[HSE06] Zn6Fe10S21 (P1): calculated electronic band gap = 1.9 eV
[r2SCAN+rVV10] HfZrSn2O6 (R3m): calculated electronic band gap = 3.1 eV
[r2SCAN+rVV10] antimonic oxide (C2/c), no spin: calculated electronic band gap = 1.4 eV; vs expt.: Sb2O5 (phase not stated): band gap = 3.0 eV (anodic passive film on the metal)
[HSE06] AgCuSb2Te2S2 (Cmc2_1): calculated electronic band gap = 0.0 eV
[HSE06] ZrNH (F-43m): calculated electronic band gap = 2.7 eV
[r2SCAN+rVV10] ScTiSbO6 (P21/c): calculated electronic band gap = 3.5 eV
[HSE06] Cs3OI (Pm-3m): calculated electronic band gap = 1.6 eV
[r2SCAN+U] FeVSiO5 (C2/c): calculated electronic band gap = 0.8 eV
[HSE06] Al3O5H (C2/c): calculated electronic band gap = 8.0 eV
[r2SCAN+U] NiAlTaO6 (Pnn2): calculated electronic band gap = 1.2 eV
[r2SCAN] MgZnBeO3 (Cc): calculated electronic band gap = 3.7 eV
[HSE06] SrTcO3 (Pnma): calculated electronic band gap = 2.7 eV
[HSE06] PbY2ZrO6 (R3): calculated electronic band gap = 4.1 eV
[r2SCAN] niobyl phosphate (C222_1): calculated electronic band gap = 3.0 eV
[PBEsol] Ti8MnAl7 (I4/mmm): calculated electronic band gap = 0.0 eV
[r2SCAN+U] Cr4Ti5Si3O20 (C2): calculated electronic band gap = 1.4 eV